Computed values

Calculations on the (001) HfFe6Ga6 surface (space group Immm, no. 71) with r2SCAN meta-GGA yield a surface energy of 1.80 J/m².
With r2SCAN meta-GGA, we obtain for the (11-20) Sr3Ga2O6 surface (space group R-3, no. 148) a surface energy of 1.03 J/m².
With r²SCAN+rVV10, we obtain for the (01-13) SbTeBr surface (space group P3m1, no. 156) (remark: may be polar) a surface energy of 0.36 J/m².
Calculations on the (101) La8Ge5Se surface (space group I-4, no. 82) with r2SCAN meta-GGA yield a surface energy of 0.93 J/m².